DFT results

We ran DFT-PBEsol on Fe2CoNi (No. 65) and found that its formation energy is 0.0 eV per atom. When shandite Ni3Pb2S2 is calculated with SCAN (remark: doubtful: it includes the strain energy of another functional's geometry), the formation energy is -0.4 eV per atom. When BaCd2PAs (No. 99) is calculated with DFT-PBEsol, the formation energy is -0.5 eV per atom. When Ga5PAs4 (No. 160) is calculated with DFT (LDA), the formation energy is -0.3 eV per atom. When Co2Al3 (No. 166) is calculated with PET-OMat-S (machine-learned potential), the formation energy is -0.2 eV per atom. When boron nitride (No. 216) is calculated with rev-vdW-DF2, the formation energy is -1.4 eV per atom. In the lab, it shows a formation enthalpy of -266.8 kJ/mol (cubic (c-BN), 298 K, fluorine combustion calorimetry). We ran rVV10 on FeInGaO4 (No. 160) (remark: not the ground state; doubtful: it includes the strain energy of another functional's geometry) and found that its formation energy is -1.6 eV per atom. When strontium hafnate (No. 63) is calculated with DFT-PBEsol, the formation energy is -3.5 eV per atom. Measurements on SrHfO3 (monoclinic) find a formation enthalpy of -1827 kJ/mol. When PZT 50/50 (No. 160) is calculated with rSCAN (remark: doubtful: it includes the strain energy of another functional's geometry), the formation energy is -2.7 eV per atom. We ran rev-vdW-DF2 on Sn3Zn5Se7Te (Pm) and found that its formation energy is -0.4 eV per atom. When Sn2CSi5 (No. 8) is calculated with DFT (LDA) (remark: doubtful: it includes the strain energy of another functional's geometry), the formation energy is 0.4 eV per atom. We ran MACE-MPA-0 (machine-learned potential) on BaBeTe2 (R-3m) and found that its formation energy is -0.6 eV per atom. We ran DFT-r2SCAN on Pb3HgS4 (No. 156) and found that its formation energy is -0.4 eV per atom. We ran DFT-PBEsol on BaGe (Cmcm) (remark: doubtful: it includes the strain energy of another functional's geometry) and found that its formation energy is -0.6 eV per atom. We ran SevenNet-0 (machine-learned potential) on Cs2LiLaI6 (Fm-3m) and found that its formation energy is -1.6 eV per atom. When Pb3GeSi6 (No. 160) is calculated with DFT-PBEsol, the formation energy is 0.4 eV per atom. When Na6CTe (P-6m2) is calculated with PET-OMat-S (machine-learned potential), the formation energy is 0.2 eV per atom. When Cd4ZnTe5 (No. 44) is calculated with PET-MAD-S 1.6 (machine-learned potential), the formation energy is -0.6 eV per atom. When GaBP2 (P-4m2) is calculated with AM05, the formation energy is -0.2 eV per atom. We ran rev-vdW-DF2 on laitakarite (Bi4Se3) and found that its formation energy is -0.3 eV per atom. When TaNbCN (No. 156) is calculated with PET-OMat-S (machine-learned potential), the formation energy is -0.8 eV per atom. When Pt3Al7 (Im-3m) is calculated with DFT (LDA), the formation energy is -0.8 eV per atom. We ran optB86b-vdW on Sn3SiO8 (No. 25) (remark: doubtful: it includes the strain energy of another functional's geometry) and found that its formation energy is -2.0 eV per atom. When Ru7Rh3 (No. 156) is calculated with DFT-PBE (remark: doubtful: it includes the strain energy of another functional's geometry), the formation energy is 0.0 eV per atom. When Cd7HgTe8 (No. 8) is calculated with SevenNet-0 (machine-learned potential), the formation energy is -0.4 eV per atom. When kesterite Ag2ZnGeS4 (No. 82) is calculated with DFT-PBEsol, the formation energy is -0.4 eV per atom. In experiments on Ag2ZnGeS4 (phase not stated), the formation enthalpy is -448.9 kJ/mol, or -0.5816 eV/atom (298.15 K, from equilibrium with GeS, Ge and ZnS, extrapolated from about 500 K, EMF of galvanic cells). We ran DFT (LDA) on Au3Sn (No. 187) and found that its formation energy is 0.1 eV per atom. When ZrNb3C4 (R-3m) is calculated with DFT-PBEsol, the formation energy is -0.7 eV per atom. We ran DFT-PBE on GaAl3O6 (No. 146) and found that its formation energy is -2.7 eV per atom. We ran DFT (LDA) on PbMoO5 (No. 38) (remark: doubtful: it includes the strain energy of another functional's geometry) and found that its formation energy is -1.7 eV per atom. When Ti2Si2MoC5 (No. 160) is calculated with DFT-PBE, the formation energy is 0.0 eV per atom. We ran DFT-PBEsol on SrAl2HfO6 (Imm2) and found that its formation energy is -3.1 eV per atom.